Calculated properties

r2SCAN gives Cu3TaNbO8 (P1) a me* at 24° from the (100) plane normal of 1.7 m_0, an electron effective mass m* along a direction tilted 27° from the reciprocal axis b* of 3.2 m_0 and an electron effective mass along a direction 12° from [101] of 37 m_0.
r2SCAN+rVV10 gives CsTl2NbS4 (I-42m) an electron effective mass in the ab plane of 1.5 m_0 and a c-axis electron effective mass of 1.7 m_0.
r2SCAN gives BaGa2Ge2O8 (C2/c) an electron effective mass along a direction 2° from [10−1] of 0.43 m_0 and a conduction-band effective mass normal to that direction of 0.42 m_0.
r2SCAN+rVV10 predicts that In2VTe4 (P-3m1) has an electron effective mass in the ab plane of 0.34 m_0 and a c-axis electron effective mass of 0.47 m_0.
r2SCAN predicts that KHo(CO3)2 (C2/c) has a me* at 4° from the (100) plane normal of 0.98 m_0, a me*[010] of 1.0 m_0 and an electron mass 4° off the c-axis of 2.6 m_0.
r2SCAN gives La2Si3O9 (C2/m) a me*[010] of 4.3 m_0 and a me* at 32° from the (100) plane normal of 15 m_0.
r2SCAN predicts that SrCaCu2O4 (Amm2) has an electron effective mass along the a axis of 1.1 m_0 and a c-axis electron effective mass of 38 m_0.
r2SCAN+rVV10 gives LaBiTe (Pnma) an electron effective mass along the a axis of 0.38 m_0, a me*[010] of 0.48 m_0 and a c-axis electron effective mass of 0.56 m_0.
r2SCAN+U predicts that LiTl3V2Cl9 (C2/m) has a c-axis electron effective mass of 9.1 m_0.
r2SCAN gives Ho3InS6 (Pnnm) a c-axis electron effective mass of 0.32 m_0, an electron effective mass along the a axis of 0.60 m_0 and a me*[010] of 1.6 m_0.
r2SCAN+rVV10 predicts that Hg3ZnCl8 (R-3m) has an electron effective mass in the ab plane of 0.38 m_0 and a c-axis electron effective mass of 0.42 m_0.
r2SCAN predicts that Cu2C5NH4SBr (Pc) has an electron mass 2° off the c-axis of 2.0 m_0, a me*[010] of 2.1 m_0 and a me* at 2° from the (100) plane normal of 3.7 m_0.
r2SCAN predicts that Pb2CdTeO6 (C2/c) has a me*[010] of 0.75 m_0, an electron effective mass at 8° from the a axis of 0.82 m_0 and a me* (8° from c*) of 1.3 m_0.
r2SCAN+U+rVV10 predicts that TlWOCl4 (C2/m) has a me*[010] of 0.58 m_0 and an electron effective mass along the a axis of 11 m_0.
r2SCAN+rVV10 predicts that Ca2IBr3 (R-3m) has an electron effective mass in the ab plane of 0.72 m_0 and a c-axis electron effective mass of 0.76 m_0.
r2SCAN predicts that Y3Ga5SiO14 (P3) has an electron effective mass in the ab plane of 0.41 m_0 and a c-axis electron effective mass of 0.40 m_0.